Q: What does r2SCAN-D4//rev-vdW-DF2 give for gaseous InC4H12Sb in the saturated vapor over solid In3(C2H6Sb)3(Me)6 (C2H6Sb has SMILES [CH3][Sb-][CH3]) (molecular crystal, space group P21/c, 4 formula units per primitive cell) (remark: the same calculation in rev-vdW-DF2 missed its lab check on differences between like compounds; melting and decomposition are ignored; this method overstates metal-organics' vapor pressures, on average over tenfold; a very soft mode may overstate the entropy and pressure)?
A: The mole fraction (at the temperature where the vapor pressure is 1 Torr) is 0.00012.

Task: estimate the PBE0-D4//rev-vdW-DF2 result for gaseous Al2(NHtBu)2(NMe2)4 in the saturated vapor over solid Al2(NHtBu)2(NMe2)4 (molecular crystal, space group P21/c, 2 formula units per primitive cell) (remark: the same calculation in rev-vdW-DF2 missed its lab check on differences between like compounds; melting and decomposition are ignored; this method overstates metal-organics' vapor pressures, on average over tenfold).
Answer: mole fraction (at the temperature where the vapor pressure is 1 Torr) 1

Q: What does r2SCAN+rVV10//rev-vdW-DF2 give for gaseous In2(C4H11OSi)2(CH2SiMe3)4 in the saturated vapor over solid In2(C4H11OSi)2(CH2SiMe3)4 (C4H11OSi has SMILES C[Si](C)(C)C[O-], CH2SiMe3 has SMILES C[Si](C)(C)[CH2-]) (molecular crystal, space group P-1, 2 formula units per primitive cell, hypothetical packing copied from the Ga analogue) (remark: the same calculation in rev-vdW-DF2 missed its lab check on differences between like compounds; melting and decomposition are ignored; a very soft mode may overstate the entropy and pressure)?
A: The mole fraction (at the temperature where the vapor pressure is 1 Torr) is 1.

Q: What does r2SCAN+rVV10//rev-vdW-DF2 give for gaseous In2(mmp)2(Me)4 in the saturated vapor over solid In2(mmp)2(Me)4 (molecular crystal, space group P21/c, 2 formula units per primitive cell) (remark: the same calculation in rev-vdW-DF2 missed its lab check on differences between like compounds; melting and decomposition are ignored)?
A: The mole fraction (at the temperature where the vapor pressure is 1 Torr) is 1.